Simulation summary

Formula; Space group; System; Functional; Remark; Result
Pt4Zn3Ga; No. 12; -; HSE03; -; density of states within about 0.4 eV of the Fermi level 0.185 states/eV per atom
Sr6Sb3O2; -; slab model of the (101) surface, thickness: approx. 15 Å, indexing: ordered cell, substitution: S for outermost O; r2SCAN meta-GGA; -; density of states within about 0.2 eV of the Fermi level 0.571 states/eV per atom
TiO2-II; Pbcn; Lu substituting for Ti, 1 in 16; DFT-LDA; doubtful; "net spin moment of the cell 0.258 μB; largest spin moment on one atom 0.014 μB"
CrAlF6(11-20) surface; No. 148; 7.4 Å slab; r2SCAN+rVV10; -; largest spin moment on one atom 2.536 μB
Ba4ZnAl; P4/mmm; neutral Ar interstitial, 24-atom cell, from the pure elements; GGA-PBEsol; -; formation energy 1.54 eV
LaTl5S4; No. 2; neutral point defect O_i, 30-atom host supercell; DFT-LDA; -; "calculated widest gap near the Fermi level 0.920 eV; calculated gap between filled and empty levels 0.920 eV"
LiLaSn2(1 0 0) surface; No. 63; 11.3 Å slab; GGA-PBEsol; -; density of states within about 0.2 eV of the Fermi level 0.444 states/eV per atom
KBr2(0 1 0) surface; No. 12; 4.9 Å slab; HSEsol; -; ionization potential 7.13 eV
LaPdCd(10-10) surface; No. 189; 19.8 Å slab; vdW-DF-cx; -; density of states within about 0.2 eV of the Fermi level 0.744 states/eV per atom
MnCo; Pmma; (100) surface, 11.6 Å film; PBEsol+DMFT; -; "largest lasting moment of a d shell in the paramagnet 1.681 μB; largest instantaneous moment of a d shell 2.644 μB; mass enhancement of the quasiparticles 2.055"
LaGa; No. 15; point defect Pb_Ga, 1-in-14 replacement; GGA-PBEsol; -; substitution energy 0.04 eV
V3Mo3Si2; No. 155; point defect Al_Si, 1-in-8 replacement; GGA-PBEsol; -; substitution energy 1.15 eV
Nb2W5(0001) surface; No. 166; 12.9 Å slab; HSE06 hybrid DFT; -; density of states within about 0.2 eV of the Fermi level 0.526 states/eV per atom
Sr2InSn(1 1 0) surface; No. 225; 8.5 Å slab; mBEEF; -; work function 3.37 eV
Fe2Pd3Au(1 1 0) surface; No. 123; 7.7 Å slab; PET-OMat-S (machine-learned potential); -; surface energy 1.54 J/m2
Ca2LaCu; P4mm; (110) surface, 10.2 Å film; GGA-PBEsol; -; surface energy 0.65 J/m2
YNi2Zn4(0 0 1) surface; No. 136; 10.1 Å slab; GGA-PBEsol; -; density of states within about 0.2 eV of the Fermi level 0.572 states/eV per atom
Ti2VIr2CoAl2; No. 115; point defect Zn_Al, 1-in-8 replacement; r2SCAN meta-GGA; -; "lattice constant a 4.288 Å; lattice constant c 6.085 Å; mean distance from the doped site to its 14 nearest neighbours 2.805 Å; change in volume per atom -0.246 %"
InTeS2; R-3m; -; HSE06 hybrid DFT; doubtful: it includes the strain energy of another functional's geometry; formation energy -0.29 eV/atom
HfVSnS6; No. 8; nanosheet, 1-layer slab; rVV10; -; formation energy -0.90 eV/atom
Ga5Al2As6Sb; No. 160; neutral point defect V_Ga (site 4 of 5), 42-atom host supercell; r2SCAN+D3(BJ); -; largest spin moment on one atom 0.265 μB
SrCu3Ge2(1 0 0) surface; No. 12; 21.3 Å slab; r2SCAN+D3(BJ)+SOC; doubtful: it includes the strain energy of another functional's geometry; surface energy 1.34 J/m2
TiSn2PtSe8; No. 1; neutral point defect Se_i, 24-atom host supercell; rVV10; -; density of states within about 0.4 eV of the Fermi level 0.311 states/eV per atom
chalcopyrite silver aluminium selenide; -; point defect Cd_Al, 1-in-10 replacement; r2SCAN meta-GGA; -; "lattice constant a 6.003 Å; lattice constant c 11.06 Å; mean distance from the doped site to its 4 nearest neighbours 2.622 Å; change in volume per atom 1.189 %"